With r2SCAN meta-GGA, we obtain for Mn$_4$Sb$_3$As (P-6m2) a mass per unit volume of 6.63 g cm⁻³, an energy above the lowest-energy combination of other phases of 29 meV atom⁻¹, an energy of cohesion of 3.19 eV/atom and a Fermi-level density of states of 0.42 per eV per atom.
With r2SCAN meta-GGA, we obtain for HfScSi$_2$ (P2$_1$/m) a shear modulus of 83 GPa and a Young's modulus E of 206 GPa.
With G₀W₀@r2SCAN, we obtain for rosiaite-type CaSb$_2$O$_6$ a lowest direct QP gap from one-shot GW starting from r2SCAN of 5.92 eV and a minimum direct gap minus fundamental gap from G0W0 on top of r2SCAN of 0.33 eV.
With diffusion Monte Carlo on cohesion (with LDA's fixed nodes), we obtain for Ba2SrO3 (P-3m1) a cohesive energy E$_{coh}$ from diffusion quantum Monte Carlo of 5.08 eV/atom.
With r2SCAN meta-GGA, we obtain for the (130) facet of ZnTiHfN (Cmcm) a γ$_{surf}$ of 1.77 J/m^2.
With DD-RSH-CAM with spin-orbit coupling, we obtain for Sr$_2$TeF$_2$ (I4/mmm) a calculated bandgap difference (lowest direct − fundamental, DD-RSH-CAM) of 0.15 eV.
With r2SCAN meta-GGA, we obtain for AlCaLiN$_2$ (P2$_1$/c) a shear modulus of 97 GPa and a Young's modulus E of 228 GPa.
Calculations on Ba2LaCu2TaO8 (P4/mmm) with HSE06 hybrid DFT yield a HSE06 Young's modulus of 201 GPa, a shear modulus of 80 GPa, an incompressibility of 139.3 GPa and a minimum shear modulus of 60.7 GPa.
Calculations on LaY2Pt (Pnma) (no spin) with r2SCAN meta-GGA yield a mass per unit volume of 7.22 g cm⁻³, an energy of cohesion of 5.18 eV/atom and a Fermi-level density of states of 0.93 per eV per atom.
Calculations on the (100) facet of C$_{11}$H$_{15}$BF$_2$ (P-1) with r2SCAN+rVV10 yield a γ$_{surf}$ of 0.12 J/m^2.
With r2SCAN+DMFT at 600 K with a fixed double counting, paramagnetic, we obtain for PdNb$_2$Se$_6$ (C2/m) a DMFT gap in the paramagnetic phase of 0.0 eV, a m*/m$_{band}$ (DMFT) of 1.07, an instantaneous local moment (DFT+DMFT) of 1.632 μB and a long-lived local magnetic moment (DMFT) of 0.06 μB.
Calculations on alpha-Li$_3$BN$_2$ (ion: Li, by: vacancy, directions: 1) with a learned potential (on structures that it relaxed and DFT didn't) yield a diffusion barrier of lithium vacancies along the easiest route, computed with a machine-learning force field (MLFF) of 0.41 eV.
With r2SCAN+U, we obtain for Cu3MgV4O14 (P1) an incompressibility of 76 GPa.
Calculations on BeLi$_2$I$_4$ (I-4) with HSE06 hybrid DFT yield a calculated energy gap of 4.94 eV.
Calculations on V$_5$MgO$_{10}$ (P1) with r2SCAN+U yield a formation energy from the elements of -2.52 eV/atom.
Calculations on Ni$_3$Sb$_2$Te$_2$ (Cm) with GGA-PBEsol yield a calculated energy gap of 0.00 eV.
Calculations on CuZn3InS5 (P1) with r2SCAN meta-GGA yield a formation energy from the elements of -0.83 eV/atom.
Calculations on V$_2$CuBaO$_7$ (Pnma) with r2SCAN+U yield a shear modulus of 34 GPa and a Young's modulus E of 91 GPa.
Calculations on rock-salt RbI (Fm-3m) with HSE06 hybrid DFT yield a calculated energy gap of 4.84 eV. Experiment gives RbI (Fm-3m) a band gap of 6.1 eV (rocksalt).
With r2SCAN+rVV10, we obtain for the (001) facet of NdCI (C2/m) a WF of 4.66 eV.
With r2SCAN meta-GGA, we obtain for the (100) surface of Gd2S3-type Sc2O3 (Pnma) an E$_{vac}$ − E$_{VBM}$ of 6.90 eV.
With r2SCAN meta-GGA, we obtain for the (110) facet of InPt (C2/m) a WF of 4.34 eV.
Calculations on TmMn₄Si₂ (Cmmm, #65) with r2SCAN meta-GGA (remark: 4f moments left out) yield a magnetic moment per atom of 0.00 μ_B/atom.
Calculations on Bi$_2$TlF$_7$ (Cmmm) with r2SCAN+rVV10 yield a mass per unit volume of 6.72 g cm⁻³, an energy above the lowest-energy combination of other phases of 76 meV atom⁻¹ and an energy of cohesion of 3.82 eV/atom.